When rhombohedral Au31CuS16 (02-21) [R-3m] is calculated with r2SCAN, the surface energy is 0.5 J/m2. When orthorhombic Fe4Tc (100) [Fmmm] is calculated with r2SCAN, the work function is 3.9 eV.